First-principles data

As26 Ga27 N1 (P1) | r2SCAN shifted to the HSE06 gap | refractive index at 589 nm (at 48° from b): 3.66 | refractive index at 589 nm (at 24° from c): 3.71 | refractive index at 589 nm (at 19° from a): 3.76
Sr2Ca2SbAsO (I4mm) | r2SCAN+rVV10 shifted to the HSE06 gap | refractive index at 589 nm (across c): 2.99 | refractive index at 589 nm (along c): 2.96
B15 Ba1 K7 O30 Y2 (R32) | r2SCAN shifted to the HSE06 gap | refractive index at 589 nm (across c): 1.55 | refractive index at 589 nm (along c): 1.56
Tl2PbBe2F8 (thallium lead beryllium fluoride) (R-3m) | r2SCAN shifted to the HSE06 gap + spin-orbit coupling | refractive index at 589 nm (across c): 1.82 | refractive index at 589 nm (along c): 1.79
barium monoselenide (BaSe) (R3m) | r2SCAN+rVV10 shifted to the HSE06 gap | refractive index at 589 nm (across c): 2.29 | refractive index at 589 nm (along c): 2.38 [measured: BaSe (B1, Fm-3m): refractive index 2.268 (at 589 nm)]
KScO2 (potassium scandium oxide) (P63/mmc) | r2SCAN shifted to the HSE06 gap | refractive index at 589 nm (across c): 1.91 | refractive index at 589 nm (along c): 1.82
BeCdGe2P4 (I-4) | r2SCAN shifted to the HSE06 gap | refractive index at 589 nm (across c): 3.57 | refractive index at 589 nm (along c): 3.65
LaY2NpO8 (lanthanum yttrium neptunium oxide) (P2/m) | r2SCAN shifted to the HSE06 gap | refractive index at 589 nm (at 14° from c): 2.65 | refractive index at 589 nm (along b): 2.65 | refractive index at 589 nm (at 18° from a): 3.00
RbFeSeS (Immm) | r2SCAN+rVV10 shifted to the HSE06 gap | refractive index at 589 nm (along a): 2.78 | refractive index at 589 nm (along b): 2.46 | refractive index at 589 nm (along c): 2.46
C6H8O4 (P1) | r2SCAN+rVV10 shifted to the HSE06 gap | refractive index at 589 nm (at 42° from a): 1.51 | refractive index at 589 nm (at 54° from b): 1.59 | refractive index at 589 nm (at 47° from c): 1.82
Ge1 O1 S2 Tl2 (P-1) | r2SCAN+rVV10 shifted to the HSE06 gap | refractive index at 589 nm (at 19° from a): 2.61 | refractive index at 589 nm (at 7° from c): 2.68 | refractive index at 589 nm (at 14° from b): 2.76
AgCu2TaS4 (P-42m) | r2SCAN shifted to the HSE06 gap | refractive index at 589 nm (across c): 2.58 | refractive index at 589 nm (along c): 2.45